First-principles data

NbSi₂ (P6₂22, No. 180), Rh interstitial
functional: PBEsol on r²SCAN geometries
remark: not checked against measurements
dissolution energy of Rh, referenced to bulk Rh: 2.03 eV

TiTaN₂ (I4₁/amd, No. 141), Sn interstitial, ordered phase of the alloy
functional: PBEsol on r²SCAN geometries
remark: not checked against measurements; it pushes an atom of N off its site
dissolution energy of Sn, referenced to bulk Sn: 13.32 eV

Co atom dissolved interstitially in amorphous As₂Se₃, q = -1, midgap Fermi level, mean over the most stable site in each supercell
functional: DD-PBE0 on r²SCAN geometries
remark: not checked against measurements; a learned potential made the glass; the guest binds to a flaw of the glass in some cells
solution energy relative to a free Co atom: -4.22 eV

amorphous Hf2Si2O5N2, one H2 molecule, at one cell's lowest site, centred 2.59 Å from the nearest atom of the undisturbed glass, closest contact H to Hf 2.58 Å
functional: rev-vdW-DF2 on r²SCAN+rVV10 geometries
remark: not checked against measurements; a learned potential made the glass
energy of solution from the gas phase (negative if energetically favourable): -0.25 eV